First-principles data

1. GaAs in F-43m, vacancy Frank partial, b = 1/3⟨111⟩, line direction ⟨110⟩, stacking fault on (111), lowest-energy core structure found, dislocation dipole array with core separation 18 Å: r2SCAN (remark: not checked against measurements) coefficient of ln(R/rc) in the elastic energy per unit length 0.342 eV/Å, mean dislocation formation volume per unit length for the As and Ga cores 2.8 Å³/Å
2. ZnO in P63mc, threading mixed (a+c) dislocation, Burgers vector 1/3⟨11-23⟩, line along [0001], glide plane (1-100), lowest core structure found, dipole array with cores 17 Å apart: r2SCAN (remark: not checked against measurements) coefficient of ln(R/rc) in the elastic energy per unit length 0.862 eV/Å, mean dislocation formation volume per unit length for two dissimilar cores -3.5 Å³/Å
3. CdTe in F-43m, 90-degree Shockley partial, Burgers vector 1/6⟨112⟩, line along ⟨110⟩, glide plane (111), core structure: glide set, unreconstructed, dipole array with cores 22 Å apart: r2SCAN (remark: not checked against measurements) coefficient of ln(R/rc) in the elastic energy per unit length 0.078 eV/Å, mean dislocation formation volume per unit length for the Cd and Te cores 1.0 Å³/Å
4. InN in P63mc, threading edge dislocation (TED), Burgers vector 1/3⟨11-20⟩, line along [0001], glide plane (1-100), core structure: 5/7 ring, dipole array with cores 19 Å apart: r2SCAN (remark: not checked against measurements) coefficient of ln(R/rc) in the elastic energy per unit length 0.529 eV/Å, excess volume per unit length of dislocation line 0.6 Å³/Å
5. BAs in F-43m, 60° perfect dislocation, Burgers vector 1/2⟨110⟩, line along ⟨110⟩, glide plane (111), core structure: glide set, with a 5/7 ring and a single period, dipole array with cores 17 Å apart: r2SCAN (remark: not checked against measurements) coefficient of ln(R/rc) in the elastic energy per unit length 0.859 eV/Å, mean dislocation formation volume per unit length for the As and B cores 2.4 Å³/Å
6. AlSb in F-43m, 90-degree Shockley partial, Burgers vector 1/6⟨112⟩, line along ⟨110⟩, glide plane (111), core structure: glide set, with the single-period reconstruction, dipole array with cores 21 Å apart: r2SCAN (remark: not checked against measurements) coefficient of ln(R/rc) in the elastic energy per unit length 0.138 eV/Å, mean dislocation formation volume per unit length for the Al and Sb cores -0.6 Å³/Å
7. InP in F-43m, Frank partial of interstitial type, Burgers vector 1/3⟨111⟩, line along ⟨110⟩, fault plane (111), lowest core structure found, dipole array with cores 21 Å apart: r2SCAN (remark: not checked against measurements) coefficient of ln(R/rc) in the elastic energy per unit length 0.290 eV/Å, mean dislocation formation volume per unit length for the In and P cores -0.4 Å³/Å
8. GaP in F-43m, 90-degree Shockley partial, Burgers vector 1/6⟨112⟩, line along ⟨110⟩, glide plane (111), core structure: glide set, with the single-period reconstruction, dipole array with cores 19 Å apart: r2SCAN (remark: not checked against measurements) coefficient of ln(R/rc) in the elastic energy per unit length 0.186 eV/Å, mean dislocation formation volume per unit length for the Ga and P cores -0.1 Å³/Å